{"compound": "LaAg₄Zn", "space_group": "F-43m", "system": "substitutional Au impurity at the Ag site, 1-in-16 replacement", "method": "PET-OMat-S (machine-learned potential)", "energy of substitution [eV]": -0.54}
{"compound": "Ga₂BAs₂Sb", "space_group": "Cm", "system": "substitutional Zn impurity at the B site, 1-in-5 replacement", "method": "DFT-HSE06", "remark": "doubtful: it includes the strain energy of another functional's geometry", "energy of substitution [eV]": -0.03}
{"compound": "LiSrP", "space_group": "P-6m2", "system": "substitutional Lu impurity at the Sr site, 1-in-8 replacement", "method": "optPBE-vdW", "remark": "doubtful: it includes the strain energy of another functional's geometry", "energy of substitution [eV]": 0.77}
{"compound": "Ta4V3Rh", "space_group": "P4/mmm", "system": "Fe substituting for V (site 3 of 3), 1 in 12", "method": "DFT-HSE06", "energy of substitution [eV]": 0.64}